[rev-vdW-DF2] the reaction OC(O)CC(O)CFO* → OC(O)CC(O)CO* + F* on Cu(111) (remark: a lower path, on which other bonds change too, may exist): C-F bond length in the transition state (breaking bond) = 1.68 Å, magnitude of the imaginary vibrational wavenumber at the saddle point, slab kept rigid = 174 cm-1, transition-state net Bader charge of the adsorbate = -1.48 e, zero-point energy contribution to the forward activation barrier = -0.11 eV